Computed values

r²SCAN+rVV10 run on In4Sn4SbAs3 (P-43m) (remark: doubtful) finished: DOS near EF (about ±0.4 eV) = 0.332 states/eV per atom
r2SCAN run on CoRu6Cu5 (Immm) finished: DOS near EF (about ±0.4 eV) = 1.177 states/eV per atom
PBEsol run on Ti5TaCo6 (Cmmm, no. 65) finished: DOS near EF (about ±0.4 eV) = 1.212 states/eV per atom, spin polarisation near the Fermi level = 7.03 %, largest atomic spin magnetic moment = 0.719 μB
r2SCAN run on Co4Au5 (I4/mmm, no. 139), AFM, alternating (001) planes finished: DOS near EF (about ±0.4 eV) = 0.927 states/eV per atom, largest atomic spin magnetic moment = 2.116 μB
LAK run on Ru4IrPtNi2Al8 (Fmm2) finished: DOS near EF (about ±0.4 eV) = 0.237 states/eV per atom
r2SCAN run on ZrNb2VN4 (P2/m), spins alternating (001) planes finished: DOS near EF (about ±0.4 eV) = 0.499 states/eV per atom, largest atomic spin magnetic moment = 1.927 μB, energy relative to the ferromagnetically initialized configuration = 68.36 meV per V atom
BEEF-vdW run on RhGe4 (P3121) (remark: doubtful: the average over energy may be far from the value at the Fermi level itself, and can even change the other way) finished: DOS near EF (about ±0.4 eV) = 0.298 states/eV per atom
GFN1-xTB (tight binding) run on Si5Ge6C (Pm), at 3 GPa finished: DOS near EF (about ±0.4 eV) = 0.129 states/eV per atom